Calculated properties

2×1-reconstructed Si(001), otherwise H-terminated, reaction SiH2Cl2(g) → SiH2Cl* + Cl* (dissociative adsorption) at neighbouring atoms of two dimers in one row (bare Ge and bare Ge), 2.36 nm² cell by r²SCAN+rVV10 -> Si-Ge bond length of the newly formed bond in the product 2.38 Å, Cl-Ge bond length of the newly formed bond in the product 2.19 Å